DFT results

α-cristobalite SiO2(101) with 4.9 single silanols per nm², reaction O-Zr(C5H5)(NMe2)2* + H2O2 → O-Zr(C5H5)(NMe2)(OOH)* + HNMe2 (co-reactant's ligand exchange; following O-H* + ZrCp(NMe2)3 → O-Zr(C5H5)(NMe2)2* + HNMe2; the grafted Zr is bonded to one O of the surface), 1.63 nm² cell | r²SCAN+rVV10 | new Zr-O bond length in the product: 1.98 angstrom | new H-O bond length in the product: 0.98 angstrom